low quartz (SiO₂), Y substituting for Si (YSi), charge +1, spin 1, about C1 symmetry, nucleus: O with 1 Si at 1.66 Å, with the most spin
functional: HSE06
remark: a lower, rearranged state exists
principal component of A(¹⁷O) with the smallest absolute value: 37.4 MHz
¹⁷O A-tensor eigenvalue of intermediate magnitude: 43.2 MHz
largest-magnitude principal value of the ¹⁷O hyperfine tensor: -159 MHz
A_iso^core(¹⁷O): 57.8 MHz